Calculated properties

Within PBEsol (partly with r²SCAN force constants) + T-matrix, the point defect Mo_Si in 4H-silicon carbide (polytype 4H, cubic (k) Si lattice site, charge state q = +2) (remark: not checked against measurements; the defect's scattering is probably a little low; a weak resonance can come from the cell's size; from a small supercell, whose images affect the defect strongly) is found to have a frequency of resonant phonon scattering of 4.4 THz.